Calculated properties

When rubidium tribromide (RbBr<sub>3</sub>) (I4/mcm) is calculated with DFT (r2SCAN), the static dielectric constant κ is 10.8.
We ran DFT (r2SCAN) on beta-copper(I) thiocyanate (P6<sub>3</sub>mc) and found that its static dielectric constant κ is 5.3.
We ran r²SCAN+rVV10 on mercury(II) metavanadate (HgV<sub>2</sub>O<sub>6</sub>) (P-1) and found that its static dielectric constant κ is 11.6.
When SiNCl (Pmmn) is calculated with r²SCAN+D4, the static dielectric constant κ is 9.9.
When BiInSe3 (R3m) is calculated with DFT (r2SCAN), the static dielectric constant κ is 44.4.
When KBaScF<sub>6</sub> (P3) is calculated with DFT (r2SCAN), the static dielectric constant κ is 9.8.
We ran DFT (PBEsol) on HoCuSnCl<sub>6</sub> (R3) and found that its static dielectric constant κ is 13.2.
When InC<sub>2</sub>N<sub>3</sub> (P-1) is calculated with r²SCAN+rVV10, the static dielectric constant κ is 13.9.